Calculated properties

- SrZrO3 in Pnma, (100) surface, 8.8 Å film: DFT-PBE EA 2.2 eV
- wurtzite AlP in P63mc, (11-20) surface, 7.7 Å film: AM05 ionization potential (IP) 5.7 eV
- trigonal PbSiCl6 in No. 149: PBE+D3(BJ) volume 30 A^3/atom
- rhombohedral ScSbSeTe2 in No. 160, I_Te (next to 3 Sc), site fraction 1/14: DFT (LDA) (remark: doubtful) N(E) within ~0.4 eV of EF 0.177 states/eV per atom
- monoclinic SnGeSi5C5 in No. 8: PET-OMat-S (machine-learned potential) (remark: doubtful: the cell and its end members may not have kept one structure) Ge2Si5C5–Sn2Si5C5 mixing energy (Cm endmembers as reference) -33.84 meV/atom
- AgMnPO4 in P-1, Sn substituting for P (site 1 of 2), 1 in 4: DFT-r2SCAN cell length a 5.689 Å, lattice constant b 7.133 Å, cell parameter along the c axis 9.518 Å, average distance from the dopant site to its 4 nearest neighbors 1.998 Å, ΔV_atom/V_atom 2.576 %
- trigonal YLa in No. 156: DFT-r2SCAN E_form 0.0 eV per atom
- trigonal Mg3SSe2 in No. 164, Al_Mg (next to 6 Se), 8.33% Al substitution: DFT-r2SCAN calculated max. energy gap near EF 1.281 eV, calculated energy gap between occupied and unoccupied states 0.000 eV
- Pb4Hf2ZrSnO12 in Amm2: DFT-PBE (remark: doubtful: it includes the strain energy of another functional's geometry) E_form -2.3 eV per atom
- HfAl, (11-20) film, about 8 Å thick, with Mn for the outermost Al: DFT-PBE (remark: doubtful) N(E) within ~0.2 eV of EF 1.052 states/eV per atom
- GaAlPSb in R3m, Pb substituting for Ga, 1 in 7: DFT-PBE N(E) within ~0.4 eV of EF 0.155 states/eV per atom
- rhombohedral Ir3CaSrO8 in No. 160, F_O (site 3 of 4), site fraction 1/16: DFT-PBE N(E) within ~0.4 eV of EF 0.443 states/eV per atom